Computed values

Formula; Space group; System; Functional; Remark; Result
oxygen interstitial defect in amorphous In-Ga-Zn oxide of metal composition In:Ga:Zn = 1:4:1; -; at a site where it rests at charge 0 as a peroxide ion, with O bonded to Zn at 1.96 Å, Ga at 2.08 Å, and O bonded to Ga at 1.88 Å, Zn at 2.08 Å; r²SCAN; "a learned potential made the glass; not checked against measurements, and a related check on crystals missed; the RPA puts such levels lower in energy; one site in one model"; transition level below conduction band (0/-2) 0.64 eV
CF₄ adsorbed on the bare (111) facet of Rh; -; molecular adsorbate, areal density 1.01 nm⁻²; r2SCAN+rVV10; -; "net Bader charge on the adsorbate -0.04 e; work function change on adsorption -0.17 eV"
hcp Co; P63/mmc; S on Co's site; GGA-PBEsol; the same calculation in RPBE missed its lab check; "lowest principal value of the elastic dipole (positive if it expands the crystal) 0.5 eV; middle principal value of the elastic dipole (positive if it expands the crystal) 0.9 eV; highest principal value of the elastic dipole (positive if it expands the crystal) 0.9 eV"
gaseous TiH3(SH)⁺; -; doublet, rearranged, cation of: trihydrido(sulfanyl)titanium; ωB97X-D3(BJ); -; "zero-point energy 0.807 eV; lowest harmonic wavenumber 146 cm-1; highest harmonic wavenumber 4067 cm-1"